{"formula": "Sr4Ag3Au", "sg": "Pmm2", "xc": "DFT (r2SCAN)", "density of states at the Fermi energy including spin-orbit interaction [per eV per atom]": 0.60}
{"formula": "Mn2CuGeS4", "sg": "I-42m, no. 121", "xc": "DFT (r2SCAN)", "calculated bandgap [eV]": 0.00}
{"formula": "LaAu10Zn2", "sg": "Fmmm", "xc": "DFT (r2SCAN)", "Zn 3d electron count per atom (filled states)": 10, "occupied Zn 3d band centre relative to EF [eV]": -7.80}
{"formula": "CaNaAs", "sg": "F-43m, no. 216", "xc": "r2SCAN+rVV10", "average Bader charge of Na [e]": 0.78, "average Bader charge of Ca [e]": 1.40, "average Bader charge of As [e]": -2.19}
{"formula": "CuMg4La", "sg": "P-62m, no. 189", "xc": "DFT (r2SCAN)", "K0 [GPa]": 46}
{"formula": "ErMnGe", "sg": "Pnma", "xc": "DFT (r2SCAN)", "remark": "4f moments left out", "volume scaling exponent of the magnetic moment": 0.61, "bulk modulus of elasticity [GPa]": 85.2}
{"formula": "SnAlNb6", "sg": "Pm-3, no. 200", "xc": "DFT (r2SCAN)", "ε1 at 633 nm": 0.31, "imaginary permittivity ε″ at 633 nm": 27}
{"formula": "Pb8O13P2", "sg": "C2/m, no. 12", "xc": "r2SCAN+rVV10", "enthalpy of formation [eV/atom]": -1.75}
{"formula": "GaAuMg4", "sg": "R-3m, no. 166", "xc": "DFT (r2SCAN)", "dip position in the reflection spectrum [nm]": 540, "dip reflectivity R_dip [%]": 39}
{"formula": "Zn2Ca2Ba", "sg": "P21/m, no. 11", "xc": "DFT (r2SCAN)", "Ba 5p electron count per atom (filled states)": 6.0, "occupied Ba 5p band centre relative to EF [eV]": -14.27, "Zn 3d electron count per atom (filled states)": 10, "occupied Zn 3d band centre relative to EF [eV]": -7.16}
{"formula": "AgInP2O7 (silver indium diphosphate)", "sg": "P21/c, no. 14", "xc": "DFT (r2SCAN)", "C11 [GPa]": 160, "C12 [GPa]": 60.8, "C13 [GPa]": 69.1, "C22 [GPa]": 84.3, "C23 [GPa]": 60.4, "C33 [GPa]": 128}
{"formula": "IrBa2NSe", "sg": "P4/mmm, no. 123", "xc": "r2SCAN+rVV10", "Ba 5p electron count per atom (filled states)": 6.0, "occupied Ba 5p band centre relative to EF [eV]": -13.30, "Ir 5d electron count per atom (filled states)": 7.7, "occupied Ir 5d band centre relative to EF [eV]": -2.40, "N 2p electron count per atom (filled states)": 4.2, "occupied N 2p band centre relative to EF [eV]": -4.60}
{"formula": "Pd2Ni2Ti3As4", "sg": "Pm, no. 6", "xc": "DFT (r2SCAN)", "shear modulus [GPa]": 62.6, "E [GPa]": 164, "Poisson's ratio": 0.31, "density [g/cm3]": 7.48, "bulk modulus of elasticity [GPa]": 143, "elastic anisotropy (universal index)": 0.16}
{"formula": "MoNb2B2", "sg": "P4/mbm, no. 127", "xc": "DFT (r2SCAN)", "dip position in the reflection spectrum [nm]": 570, "dip reflectivity R_dip [%]": 52}
{"formula": "Ta3ZrMg2N6", "sg": "C2/m, no. 12", "xc": "DFT (r2SCAN)", "ε1 at 633 nm": -3.7, "imaginary permittivity ε″ at 633 nm": 14}
{"formula": "ZnO (zinc oxide)", "sg": "R3m, no. 160", "xc": "DFT (r2SCAN)", "VB1–VB2 splitting [eV]": 0.00}